DFT results

| Crystal | Symmetry | Method | Remark | Mixing enthalpy with respect to P2/m TaZrS₄ and P2/m TaZrTe₄ [meV per atom] |
|---|---|---|---|---|
| TaZrTe₂S₂ | P2/m | LDA | doubtful: it includes the strain energy of another functional's geometry | 16.13 |